Computed values

We ran r2SCAN+rVV10 on the (010) surface of SnSiS3 (space group P21/c) (ending in S over Sn, from the bulk band edges) and found that its electron affinity is 3.84 eV.
We ran HSE06 hybrid DFT on an aluminum vacancy defect (v$_{\mathrm{Al}}$) in theta-aluminum oxide (space group C2/m, monoclinic) and found that its transition level above valence band (0/-1) is 1.17 eV, its transition level below conduction band (0/-1) is 5.40 eV, its transition level above valence band (-1/-2) is 1.88 eV and its transition level below conduction band (-1/-2) is 4.69 eV.
When the (100) face of Ba$_{2}$O$_{6}$OsSm (space group Fm$\bar{3}$m, cubic) (terminated by SmOsO$_{4}$ over O, from the bulk band edges) is calculated with r2SCAN meta-GGA (remark: 4f levels left out), the ionization energy is 3.62 eV.
We ran r2SCAN with HSE06 band edges on O vacancy in Zn4B6O13 (space group I-43m) (site 24g at 0.14 0.14 0.42) (remark: further charges may be stable) and found that its emission width at 300 K (hole capture at charge 0) is 0.94 eV.